Calculated properties

Q: What does r2SCAN+rVV10 give for a W atom (in C4O4W; bonded to 4 C, and to 4 Al of the surface) of the adsorbed product of the step W(CO)5* → W(CO)4* + CO* (earlier: W(CO)6 dissociates at its bond to CO) on bare Al(111) slab (coverage 0.91 per nm²) (remark: the product may have lower forms)?
A: The shortest W–C bond length is 1.98 Å, the largest bond length d(W–C) is 2.02 Å, the minimum adsorbate–substrate bond length d(W–Al) is 2.67 Å, the longest adsorbate–surface W–Al bond is 3.13 Å and the height relative to the topmost heavy atom of the surface before adsorption is 2.1 Å.